Within r²SCAN+rVV10, a single W adatom on a (1×1) Ag bilayer on W(110) (remark: a lower site may have been missed; the added element's arrangement is assumed) is found to have an adatom–Ag bond length (shortest) at the lowest-barrier diffusion transition state of 2.70 Å, a height h at the TS of the most favorable hop, above the top atom of the clean surface of 2.16 Å, a Bader charge in the transition state (TS) of the easiest hop of 0.22 e and a magnitude of the adatom's Hirshfeld magnetic moment (spin only) at the easiest hop's transition state of 4.33 μ_B.